Calculated properties

formula, symmetry, system, measured, method, remark, result
α-TeO2, P41212, Nb on Te's site, -, DD-RSH-CAM, less sure for a partly filled d or f shell; the host's gap may be too wide; this method missed its lab check, transition level above valence band (+1/-1) 2.97 eV; transition level below conduction band (+1/-1) 1.96 eV
wurtzite CdSe, P63mc, Cl on Se's site, -, r2SCAN+rVV10 with HSE06 band edges + a hydrogenic model with r2SCAN's band mass, "spin-orbit coupling matters here, and is left out; this method missed its lab check", transition level above valence band (+1/0) 1.57 eV; transition level below conduction band (+1/0) 0.02 eV
beta-Ga2O3, C2/m, "Li on Ga's site, on the Ga site with 6 O neighbours at a mean 2.00 Å, net spin 1 μB at charge -1 and 0 μB at charge -2, in a metastable form at charge -1", -, DD-r2SCAN, -, transition level above valence band (-1/-2) 2.13 eV; transition level below conduction band (-1/-2) 3.41 eV
Se-site Si in free-standing 1T-PtSe2 single layer, -, -, -, r2SCAN+rVV10 + SOC, such values missed their lab check, transition level above valence band (+1/0) -0.20 eV; transition level below conduction band (+1/0) 1.60 eV; transition level relative to the vacuum level (+1/0) -5.95 eV; transition level above valence band (0/-1) 1.31 eV; transition level below conduction band (0/-1) 0.09 eV; transition level relative to the vacuum level (0/-1) -4.44 eV
quartz (silica), #154, "substitutional Sb on the Si site, net magnetization 0 μB (q = +1), 1 μB (q = 0)", -, HSE06 hybrid DFT, -, transition level above valence band (+1/0) 3.66 eV; transition level below conduction band (+1/0) 4.17 eV
O_S in free-standing puckered monolayer SnS, -, -, -, HSE06 hybrid DFT, one charge is never the lowest in HSE06 (negative U); an unsure charge correction; such values missed their lab check, transition level above valence band (+2/+1) 0.19 eV; transition level below conduction band (+2/+1) 2.04 eV; transition level relative to the vacuum level (+2/+1) -5.02 eV
β-silicon nitride, -, "Pt interstitial, net magnetization 0 μB (q = +2), 1 μB (q = +1)", -, HISS, the spin is unsure; this method missed its lab check, transition level above valence band (+2/+1) 1.32 eV; transition level below conduction band (+2/+1) 5.31 eV
cubic boron arsenide, #216, Ru interstitial, -, DD-RSH-CAM, a lower state may be missing; less sure for a partly filled d or f shell; a charge may not be stable; this method missed its lab check, transition level above valence band (0/-1) 1.73 eV; transition level below conduction band (0/-1) 0.07 eV
N on Se's site in free-standing monolayer WSe2 (2H) under 4% biaxial tension, -, -, -, HSE06 hybrid DFT, a charge is only barely stable; such values missed their lab check, transition level above valence band (+1/0) 0.03 eV; transition level below conduction band (+1/0) 1.46 eV; transition level relative to the vacuum level (+1/0) -5.56 eV
MgO, Fm-3m, "Li on Mg's site next to a vacancy of Mg, in its lowest form at each charge", -, DD-r2SCAN, the pair may not be bound; not checked against measurements, transition level above valence band (-1/-2) 2.51 eV; pressure coefficient of the transition level's height above the valence band (-1/-2) 13 meV/GPa; pressure coefficient of the transition level's depth below the conduction band (-1/-2) 51 meV/GPa
zinc blende indium arsenide, -, substitutional Si on the As site, "InAs (F-43m): defect level above the valence band 20 meV (for Si, acceptor, As site)", HSE06 hybrid DFT, "spin-orbit coupling matters here, and is left out; may be too deep; this method missed its lab check", transition level above valence band (0/-1) 0.18 eV; transition level below conduction band (0/-1) 0.25 eV
Se-substitutional B in freestanding ML InSe, -, -, -, r2SCAN+rVV10 + SOC, such values missed their lab check, transition level above valence band (+2/+1) -0.61 eV; transition level below conduction band (+2/+1) 2.65 eV; transition level relative to the vacuum level (+2/+1) -6.85 eV; transition level above valence band (+1/0) 0.44 eV; transition level below conduction band (+1/0) 1.61 eV; transition level relative to the vacuum level (+1/0) -5.80 eV
o-hafnium oxide, #29, "substitutional Ti on the Hf site, net magnetization 2 μB (q = +2), 1 μB (q = +1)", -, HSE06 hybrid DFT, the same atoms are lower as another defect; the host itself traps this carrier about as well, transition level above valence band (+2/+1) 0.43 eV; transition level below conduction band (+2/+1) 5.66 eV
alpha-germanium telluride, -, O interstitial, -, DD-RSH-CAM + a hydrogenic model with r2SCAN's band mass, "a lower state may be missing; spin-orbit coupling matters here, and is left out; this method missed its lab check", transition level above valence band (0/-1) 0.00 eV; transition level below conduction band (0/-1) 0.55 eV; transition level above valence band (-1/-2) 0.00 eV; transition level below conduction band (-1/-2) 0.55 eV
IGZO (InGaZnO4), #10, "N interstitial, cation-ordered structure, total magnetic moment 0 μB for q = +3 and 1 μB for q = +2", -, HISS, an unsure charge correction; this method missed its lab check, transition level above valence band (+3/+2) 1.36 eV; transition level below conduction band (+3/+2) 2.69 eV
4H-silicon carbide, -, "H interstitial neighboring substitutional P on the Si site, ground-state configuration in each charge state", -, HSE06 hybrid DFT, the pair may not be bound; its two charges lie on unlike sites or axes; not checked against measurements, transition level above valence band (+2/0) 1.34 eV; pressure coefficient of the transition level's height above the valence band (+2/0) 1 meV/GPa; pressure coefficient of the transition level's depth below the conduction band (+2/0) 1 meV/GPa
hexagonal gallium nitride, -, "substitutional Na on the Ga site, ground-state configuration in each charge state", -, DD-r2SCAN, not checked against measurements, transition level above valence band (-1/-2) 1.58 eV; pressure coefficient of the transition level's height above the valence band (-1/-2) 1 meV/GPa; pressure coefficient of the transition level's depth below the conduction band (-1/-2) 37 meV/GPa
alpha-alumina, -, W interstitial, -, HSE06 hybrid DFT, "a lower state may be missing; spin-orbit coupling matters here, and is left out; less sure for a partly filled d or f shell; the host's gap may be too narrow; this method missed its lab check", transition level above valence band (+2/+1) 5.46 eV; transition level below conduction band (+2/+1) 2.65 eV; transition level above valence band (+1/0) 6.19 eV; transition level below conduction band (+1/0) 1.92 eV; transition level above valence band (0/-2) 7.09 eV; transition level below conduction band (0/-2) 1.02 eV
K adsorbed on free-standing single-layer 2H-WS2, -, -, -, HSE06 hybrid DFT, "a shallow level, mostly set by the cell's size; depends on the cell's size; such values missed their lab check", transition level above valence band (+1/0) 1.92 eV; transition level below conduction band (+1/0) 0.44 eV; transition level relative to the vacuum level (+1/0) -4.20 eV
wurtzite aluminum nitride, -, "substitutional Co on the Al site, ground-state configuration in each charge state", -, HSE06 hybrid DFT, not checked against measurements, transition level above valence band (+1/0) 0.56 eV; pressure coefficient of the transition level's height above the valence band (+1/0) 4 meV/GPa; pressure coefficient of the transition level's depth below the conduction band (+1/0) 39 meV/GPa
Ti substituting for Mo in free-standing monolayer 2H-MoSe2, -, -, -, r2SCAN+rVV10 + SOC, such values missed their lab check, transition level above valence band (+1/0) -0.24 eV; transition level below conduction band (+1/0) 1.70 eV; transition level relative to the vacuum level (+1/0) -5.72 eV; transition level above valence band (0/-1) 0.55 eV; transition level below conduction band (0/-1) 0.91 eV; transition level relative to the vacuum level (0/-1) -4.93 eV
wurtzite zinc oxide, -, substitutional Ce on the Zn site, -, G0W0@r2SCAN + r2SCAN relaxation energies, less sure for a partly filled d or f shell; the host's gap may be too narrow; a doubtful quasiparticle; not converged with the cell's size; not checked against measurements, transition level above valence band (+2/+1) 1.81 eV
bixbyite indium oxide, #206, substitutional B on the O site, -, r2SCAN with HSE06 band edges, an unsure finite-size correction; a charge may not be stable; the host's gap may be too narrow; the carriers probably lie mostly on the host's atoms, transition level above valence band (+5/+4) 1.64 eV; transition level below conduction band (+5/+4) 0.96 eV; transition level above valence band (+4/+3) 1.75 eV; transition level below conduction band (+4/+3) 0.86 eV
zinc blende ZnS, -, "S-site vacancy neighboring a S-site vacancy, ground-state configuration in each charge state", -, HSE06 hybrid DFT, not checked against measurements, transition level above valence band (+2/0) 1.83 eV; pressure coefficient of the transition level's height above the valence band (+2/0) -108 meV/GPa; pressure coefficient of the transition level's depth below the conduction band (+2/0) 171 meV/GPa
diamond cubic Si, Fd-3m, "Se on Si's site next to Se on Si's site, net spin 1 μB at charge +1 and 0 μB at charge 0", -, HSE06 hybrid DFT, depends on the cell's size, transition level above valence band (+1/0) 1.00 eV; transition level below conduction band (+1/0) 0.14 eV
h-boron nitride, -, substitutional Ta on the B site, -, DD-RSH-CAM, "spin-orbit coupling matters here, and is left out; less sure for a partly filled d or f shell", transition level above valence band (-1/-2) 5.98 eV; transition level below conduction band (-1/-2) 0.75 eV
V_Zr center (V = vanadium) in free-standing monolayer ZrSe2 (1T polytype), -, -, -, HSE06 hybrid DFT, depends on the cell's size; the carrier is lower when delocalised; such values missed their lab check, transition level above valence band (+2/+1) -0.26 eV; transition level below conduction band (+2/+1) 1.47 eV; transition level relative to the vacuum level (+2/+1) -6.44 eV; transition level above valence band (+1/0) -0.24 eV; transition level below conduction band (+1/0) 1.45 eV; transition level relative to the vacuum level (+1/0) -6.42 eV
CuAu-ordered GaAlAs2, #115, "substitutional Ta on the Ga site, chemically ordered alloy", -, DD-RSH-CAM, "spin-orbit coupling matters here, and is left out; less sure for a partly filled d or f shell", transition level above valence band (+2/+1) 0.30 eV; transition level below conduction band (+2/+1) 1.73 eV; transition level above valence band (+1/0) 0.83 eV; transition level below conduction band (+1/0) 1.21 eV
diamond-cubic Ge, Fd-3m, "Se on Ge's site, net spin 1 μB at charge +1 and 0 μB at charge 0", "Ge (Fd-3m): defect level below the conduction band 0.3 eV (for Se, donor), defect level below the conduction band 0.28 eV (for Se, 300 K, donor)", r2SCAN meta-GGA, depends on the cell's size; this method missed its lab check, transition level above valence band (+1/0) 0.29 eV; transition level below conduction band (+1/0) 0.16 eV
O interstitial in amorphous In-Ga-Zn-O (In:Ga:Zn = 3:1:2), -, "site forming a peroxide in charge state 0, one O bonded to Ga (1.89 Å) and In (2.25 Å), the other to two In (2.29 and 2.31 Å)", -, HSE06 (relaxed in HSE06), "a learned potential made the glass; not checked against measurements, and a related check on crystals missed; one site in one model", transition level above valence band (0/-2) 1.45 eV
cuprite (cuprous oxide), -, "H interstitial neighboring substitutional Cl on the O site, ground-state configuration in each charge state", -, HSE06 hybrid DFT, not checked against measurements, transition level above valence band (0/-1) 1.90 eV; pressure coefficient of the transition level's height above the valence band (0/-1) -59 meV/GPa; pressure coefficient of the transition level's depth below the conduction band (0/-1) 83 meV/GPa
HZO (HfZrO4), #2, "B interstitial, chemically ordered alloy", -, HSE06 hybrid DFT, a lower state may be missing; the host's gap may be too narrow; this method missed its lab check, transition level above valence band (+3/+1) 3.94 eV; transition level below conduction band (+3/+1) 1.51 eV